{"compound": "SrLa₂Cu₆(10-10) slab", "space_group": "P6/mmm", "system": "slab thickness = 6.4 Å", "method": "HSEsol", "theoretical band gap [eV]": 0.00}